With r2SCAN+rVV10, we obtain for the reaction Mo(MeCp)(CO)2(NO) → Mo(MeCp)(CO)(NO)* + CO* (Mo(MeCp)(CO)2(NO) = dicarbonyl(methylcyclopentadienyl)(nitrosyl)molybdenum) on pristine TiN(100) (in-plane cell area 1.16 nm²) a Bader charge of the reacting Ti atom at the transition state of 1.81 e, a Bader charge of the reacting N atom at the transition state of -1.79 e, a Bader charge of the reacting Mo atom at the transition state of 1.39 e and a Bader charge of the reacting C atom at the transition state of 0.67 e.